Computed values

We ran PBEsol on HSE06 geometries on the ($\mathrm{N_{O}}$–$\mathrm{Si_{La}}$) defect complex in A-type La$_2$O$_3$ (charge -1, spin 1/2, on the O site with 4 La at a mean 2.39 Å, about C1 symmetry, nucleus: La with 7 O at 2.32 to 2.74 Å, 6.71 Å from the atom with the most spin) (remark: this charge is never the stable one; the cell is far too small for this state; the isotropic part lacks core polarization) and found that its ¹³⁹La Fermi contact hyperfine coupling is 24.3 MHz and its anisotropic ¹³⁹La hyperfine coupling constant b (A∥ = a + 2b) is -0.39 MHz.